First-principles data

hydroxylated m-ZrO2(-111) slab with 4.5 bridge-bonded OH per nm² of surface, surface Zr atom (bonded to 6 O, and to N of the adsorbate; 1.4 Å below the adsorbate-free surface's top heavy atom; one of 2 alike) beside intact adsorbed Ti(NMe2)4, coverage 0.75 per nm²
functional: r2SCAN on r2SCAN+rVV10 geometries
remark: a bond of the surface opens
Q_Bader of Zr (ground state): 2.64 e
Bader charge on Zr in the core-hole state, including the charge of the hole: 2.68 e
initial-state ΔBE(Zr 3d5/2) range across like atoms (max − min): 0.34 eV